LAK run on AlCMo (P4/nmm, no. 129) finished: density of states within about 0.2 eV of the Fermi energy = 0.454 states/eV per atom
hybrid DFT (HSE06) run on GaIn3N2PSb (Cm, no. 8) finished: density of states within about 0.2 eV of the Fermi energy = 0.058 states/eV per atom
DFT (PBEsol) run on Al2As2InN (Cm, no. 8), at 12 GPa finished: density of states within about 0.2 eV of the Fermi energy = 0.110 states/eV per atom
AM05 run on Cl5ORb2W (I4mm, no. 107), +1.5% uniaxial strain along [001] finished: density of states within about 0.2 eV of the Fermi energy = 0.433 states/eV per atom